DFT results

Task: estimate the DFT-LDA result for a lead substitutional on bismuth (Pb_Bi) in BiPd5Se [P4/mmm] (1-in-4 replacement) (remark: doubtful: the average over energy may be far from the value at the Fermi level itself, and can even change the other way).
Answer: mean density of states in a window of roughly ±0.4 eV centred on EF 0.608 states/eV per atom

Q: What does HSE06 hybrid DFT give for ordered Hf0.5Ti0.5TaGe [I4mm]?
A: The mean density of states in a window of roughly ±0.4 eV centred on EF is 0.388 states/eV per atom.

Q: What does HSE06 hybrid DFT give for a neutral lanthanum-on-aluminum antisite (La_Al) (site 1 of 4) in Al8La3Sr [Cm] (36 atoms per supercell)?
A: The mean density of states in a window of roughly ±0.4 eV centred on EF is 0.446 states/eV per atom.

Task: estimate the DFT-LDA result for TiNi2Al5 [I4/mmm].
Answer: mean density of states in a window of roughly ±0.4 eV centred on EF 0.338 states/eV per atom